First-principles data

r2SCAN predicts that VPt3 in Pm-3m (remark: doubtful) has an average Fermi velocity of 2.950 10⁵ m/s.